Computed values

| Crystal | Case | Method | Remark | Adsorption-induced vacuum level shift ΔE_vac (relative to the surface without adsorbate) [eV] |
|---|---|---|---|---|
| (0001)-oriented wurtzite-phase ZnO, surface-hydroxylated to 5.6 bridging OH groups/nm² | adsorbed product of the step O-Sn(OMe)3* + H2O → O-Sn(OH)(OMe)2* + MeOH (earlier: Sn(OMe)4 monomer binds at O-H and loses OMe as MeOH), surface concentration Γ = 0.92 nm⁻² | r2SCAN on r2SCAN+rVV10 geometries | the slab has an unscreened polarization field; the product may have lower forms | 1.13 |